Computed values

## GaN/In0.1875Al0.8125N on In0.1875Al0.8125N(0001)
HSE06 + spin-orbit coupling results
electron barrier from GaN into In0.1875Al0.8125N: 0.308 eV
theoretical bandgap of GaN: 3.219 eV
theoretical bandgap of In0.1875Al0.8125N: 3.669 eV

## AlSb (001)–NiAs2 interface
r2SCAN with HSE06 band edges results
remark: this method failed its lab check
n-type SBH: 1.19 eV
p-type SBH: 0.38 eV

## cubic CuI (110)/tetragonal CdSnAs2 (110)
r2SCAN+rVV10 with dielectric-dependent hybrid r2SCAN band edges results
remark: not checked against measurements
hole barrier from CuI into CdSnAs2: -0.42 eV
electron barrier from CdSnAs2 into CuI: 2.33 eV

## cubic TmIn3 (111)/orthorhombic InGaN2 (010) [wurtzite (10-10)]
r2SCAN+rVV10 results
shortest film–substrate distance: 2.18 Å
potential step due to the interface dipole: -0.11 eV

## KTa0.75Nb0.25O3/Ba0.5Ca0.5HfO3 on KTa0.75Nb0.25O3(001)
a dielectric-dependent hybrid + spin-orbit coupling results
hole barrier from KTa0.75Nb0.25O3 into Ba0.5Ca0.5HfO3: 0.215 eV
theoretical bandgap of KTa0.75Nb0.25O3: 3.450 eV
theoretical bandgap of Ba0.5Ca0.5HfO3: 5.921 eV

## largely disordered Y3Mo on amorphous HfSiO4 with 4.5 O/nm² between them
r2SCAN results
remark: a learned potential made the glass
work function Φ of the detached electrode: 2.858 eV

## tetragonal AlGaAs2 (100) [zincblende (110)]/cubic AlAs (110)
HSE06 results
remark: not checked against measurements
hole barrier from AlGaAs2 into AlAs: 0.27 eV
electron barrier from AlAs into AlGaAs2: 0.06 eV

## W (110) (Im-3m)/tetragonal CuInTe2 (110)
r2SCAN+rVV10 results
remark: this method failed a lab check: work of separation
work of separation (WoS): 2.05 J m⁻²

## cubic ZnGa2O4 (110)/cubic NbFeSb (110)
r2SCAN+rVV10 with HSE06 band edges results
hole barrier from ZnGa2O4 into NbFeSb: -3.12 eV
electron barrier from NbFeSb into ZnGa2O4: 0.04 eV

## rhombohedral NiTiO3 (0001)/orthorhombic Ca2Si (100)
r2SCAN+rVV10 with HSE06 band edges results
hole barrier from NiTiO3 into Ca2Si: -2.60 eV
electron barrier from Ca2Si into NiTiO3: 0.89 eV

## orthorhombic Sr2PdO3 (001)/orthorhombic BaCu4S3 (010)
r2SCAN+rVV10 results
work of separation (WoS): 0.79 J m⁻²
shortest film–substrate distance: 2.49 Å
potential step due to the interface dipole: -0.28 eV

## interstitial H at the Si0.5Ge0.5/Ge(001) interface, 1.55×10¹⁴ per cm²
HSE06 results
remark: the alloy is an ordered stand-in
energy of an interstitial in Ge away from the interface, relative to the main interface site: 0.14 eV
energy difference, interfacial interstitial minus principal interface site: 0.00 eV
E(interstitial in Si0.5Ge0.5 bulk) − E(main interface site): -0.03 eV

## P-4m2 AlInP2(001) [zincblende (100)] on F-43m GaAs(100), fit 2
r2SCAN+rVV10 results
remark: not checked against measurements
hole barrier from AlInP2 into GaAs: -0.62 eV
electron barrier from GaAs into AlInP2: 0.26 eV
experiment: the interface of GaAs with In0.5Al0.5P: valence band offset 0.62 eV (GaAs's edge is the higher), conduction band offset 0.31 eV (In0.5Al0.5P's edge is the higher)

## Ru on BAs(110)
r2SCAN with HSE06 band edges results
remark: this method failed a lab check: a barrier's change between two contacts on one III–V crystal; this method failed a lab check: a barrier's change between two nitrides or other such compounds on Si or Ge
n-type SBH: 1.26 eV
p-type SBH: 0.50 eV

## crystalline W3TaN4 on amorphous HfO2
r2SCAN results
remark: a learned potential made the glass
work function Φ of the detached electrode: 4.898 eV
work of separation W_sep without relaxation: 1.803 J m⁻²

## tetragonal Mo2B (101)/monoclinic Nb2O5 (100)
r2SCAN+rVV10 with HSE06 band edges results
remark: this method failed a lab check: a barrier's change between two metals on one substrate
n-type SBH: 0.58 eV
p-type SBH: 3.53 eV

## hexagonal NiAs (10-10)/monoclinic Ta2O5 (100)
r2SCAN+rVV10 with HSE06 band edges results
remark: this method failed a lab check: a barrier's change between two metals on one substrate
n-type SBH: 1.47 eV
p-type SBH: 3.21 eV

## Fm-3m Ni(111) on Pa-3 MgSe2(110)
r2SCAN+rVV10 results
remark: this method failed a lab check: work of separation
work of separation (WoS): 2.00 J m⁻²

## B_Ge at the NiGe(001)/Ge(001) interface, 1.03×10¹⁴ per cm²
r2SCAN results
remark: another sort of site lies lower; the Fermi level reaches a band edge; an idealized interface; this method failed its lab check
n-type SBH: 0.38 eV
hole Schottky barrier height: -0.03 eV

## hexagonal MoC (11-20)/orthorhombic MgSiN2 (100)
r2SCAN+rVV10 results
remark: this method failed a lab check: work of separation
work of separation (WoS): 3.18 J m⁻²

## KNbO3/PbHfO3 on PbHfO3(001)
a dielectric-dependent hybrid + spin-orbit coupling results
remark: this method failed a lab check: barrier for electrons
electron barrier from KNbO3 into PbHfO3: 1.284 eV

## Al3Sc (111) bonded to HfSi2 (101) (C49 type)
r2SCAN+rVV10 results
interfacial cleavage energy: 2.30 J m⁻²
work of adhesion (limited to the metal's work of cohesion): 2.30 J m⁻²
contact angle: 58 °
interlayer distance at the interface: 1.91 Å

## Pd (111) bonded to SiO2 (110) (rutile structure)
r2SCAN+rVV10 results
remark: this method failed a lab check: a work of adhesion's change between two substrates
interfacial cleavage energy: 0.97 J m⁻²
work of adhesion (limited to the metal's work of cohesion): 0.97 J m⁻²
contact angle: 119 °

## tetragonal BaSrTi2O6 (110) [perovskite (100)]/cubic CdS (110)
r2SCAN+rVV10 with HSE06 band edges results
hole barrier from BaSrTi2O6 into CdS: -1.45 eV
electron barrier from CdS into BaSrTi2O6: -0.26 eV